First-principles data

We ran optB88-vdW on CuTi₅ [Cmmm] (using the V₅Cu cell parameters) and found that its density of states within about 0.2 eV of the Fermi level is 1.498 states/eV per atom. When ZnAgPdCa [R3m] is calculated with PBEsol, the density of states within about 0.2 eV of the Fermi level is 0.388 states/eV per atom, the mean Fermi velocity is 8.200 10⁵ m/s, the shear modulus (Hill average) is 25.67 GPa, the Young's modulus (Hill average) is 66.61 GPa, the elastic constant C11 is 126.9 GPa and the elastic constant C12 is 60.03 GPa. When Sc₂S [P-3m1] (using the Sc₂Se cell parameters) is calculated with PBEsol, the density of states within about 0.2 eV of the Fermi level is 1.064 states/eV per atom, the mean Fermi velocity is 2.120 10⁵ m/s, the Drude plasma energy (mean over directions) is 2.504 eV, the Drude plasma energy (in the basal plane) is 2.481 eV, the Drude plasma energy (along c) is 2.551 eV and the resistivity times mean free path, ρλ (mean over directions) is 20.31 10⁻¹⁶ Ω m². We ran HSE06 on AgInAs₂ [P2/m] (remark: doubtful: it relaxed to a cell whose proportions differ from the given one's by over 8%) and found that its density of states within about 0.2 eV of the Fermi level is 0.288 states/eV per atom and its mean Fermi velocity is 7.986 10⁵ m/s. We ran WC on NbO (niobium(II) oxide) [Pm-3m] (uniaxial ε_[111] = +1%, ε⊥ = 0) and found that its density of states within about 0.2 eV of the Fermi level is 0.382 states/eV per atom, its energy relative to the unstrained cell is 1.471 meV/atom and its uniaxial stress, positive in tension is 4.058 GPa. When In₃Te₄ [R-3m] is calculated with SCAN+rVV10, the density of states within about 0.2 eV of the Fermi level is 0.211 states/eV per atom. We ran HISS on L12 Pd₃V (+0.75% axial strain in the [111] direction) (remark: not the ground state) and found that its density of states within about 0.2 eV of the Fermi level is 0.460 states/eV per atom, its spin polarisation near the Fermi level is -53.66 % and its largest spin moment on one atom is 2.585 μB. When AgMgBa [I4/mmm] is calculated with LDA+SOC, the density of states within about 0.2 eV of the Fermi level is 0.751 states/eV per atom. When ordered Nb₀.₅Ta₀.₅SiC₂ [P3m1] (uniaxial ε_[11-20] = -2.4%, ε⊥ = 0) is calculated with HSE06, the density of states within about 0.2 eV of the Fermi level is 0.276 states/eV per atom, the energy relative to the unstrained cell is 9.107 meV/atom and the uniaxial stress, positive in tension is -10.32 GPa. We ran rVV10 on TiSeTe [P63mc] (on the lattice of ZrSeTe) and found that its density of states within about 0.2 eV of the Fermi level is 0.554 states/eV per atom. When PbHgCu₂S₂Te₂ [Fmm2] is calculated with LAK, the density of states within about 0.2 eV of the Fermi level is 0.350 states/eV per atom. When GaPt₄Ba [F-43m] is calculated with MS-PBEl, the density of states within about 0.2 eV of the Fermi level is 0.284 states/eV per atom. When MnCo2Pd [P4mm] (at 3 GPa) is calculated with PBEsol, the density of states within about 0.2 eV of the Fermi level is 0.828 states/eV per atom, the mean Fermi velocity is 2.845 10⁵ m/s, the spin polarisation near the Fermi level is -24.32 % and the largest spin moment on one atom is 3.365 μB. We ran HSE06 on MoW₂Ta₂N₅ [P3m1] (+2.4% axial strain in the [0001] direction) and found that its density of states within about 0.2 eV of the Fermi level is 0.360 states/eV per atom, its energy relative to the unstrained cell is 10.66 meV/atom and its uniaxial stress, positive in tension is 14.18 GPa. When NiCu₂W [P4/mmm] (using the WRu₂Ni cell parameters) is calculated with PBEsol+SOC, the density of states within about 0.2 eV of the Fermi level is 1.372 states/eV per atom, the largest spin moment on one atom is 0.754 μB and the largest orbital moment on one atom, in size is 0.130 μB. When Cr2Mn3Al [P4/mmm] (at 5 GPa) is calculated with rSCAN, the density of states within about 0.2 eV of the Fermi level is 0.505 states/eV per atom.